Calculated properties

HSE06 on r²SCAN geometries gives Si-site As at the C core of the vacancy-type Frank partial dislocation in SiC (P6₃mc) (4H polytype, b = 1/4[0001], line direction ⟨11-20⟩, fault plane (0001), lowest-energy core found, one defect every 12.3 Å along the line) (remark: the same calculation in r2SCAN missed its lab check in Si) an Eb to the dislocation (q = +1, Eb > 0 attractive) of 0.27 eV.

HSE06 on r²SCAN geometries predicts that As on Si's site at the perfect screw dislocation in Si (Fd-3m) (Burgers vector 1/2⟨110⟩, line along ⟨110⟩, core structure: glide set, reconstructed with a double period, one defect per 15.4 Å of line) (remark: the same calculation in r2SCAN missed its lab check) has an Eb to the dislocation (q = +1, Eb > 0 attractive) of 0.08 eV.